Formula & Case & Functional & Remark & Binding energy E$_b$ of the hafnium 4f7/2 level with respect to the vacuum level of the surface without adsorbates (calibrated to one measured line) [eV] \\
\hline
non-crystalline HfO$_2$ carrying 6.7 fluorine atoms per nm² of surface & surface Hf atom (bonded to 3 O and 4 F, and to Cl of the adsorbate; 2.7 Å below the adsorbate-free surface's top heavy atom) beside intact adsorbed HCl, at a coverage of 0.84/nm² & PBEsol ΔSCF on r2SCAN+rVV10 geometries & its lab check passed, but had no case like this; one small patch, and a learned potential made the glass; the surface is metastable, as it has a lower form; its calibration, in a metal, may not carry over; at best metastable, as a reacted form is lower; less sure for a transition metal in a compound & 22.42 \\